{"compound": "4H-silicon carbide", "system": "chromium replacing silicon, 4H polytype, charge -1, spin 3/2, on the quasi-cubic site of Si, about Cs symmetry, nucleus: C with 3 Si at 1.83 to 1.86 Å and 1 Cr at 2.00 Å, 2.0 Å from the atom with the most spin, mean of 2 alike", "method": "DFT-HSE06", "isotropic ¹³C hyperfine coupling constant [MHz]": -14.6, "anisotropic ¹³C HFC A_aniso (A∥ = A_iso + 2A_aniso) [MHz]": -1.19, "local spin population from Voronoi analysis [electrons]": -0.031, "s-orbital spin population in the atom's PAW sphere [electrons]": -0.007, "integrated p spin density inside the atomic PAW sphere [electrons]": -0.040}